Simulation summary

| crystal | space group | system | theory | density of states within about 0.2 eV of the Fermi level [states/eV per atom] |
|---|---|---|---|---|
| Mo2W3Nb(110) slab | Imma, no. 74 | 8.1 Å film | PBEsol | 0.786 |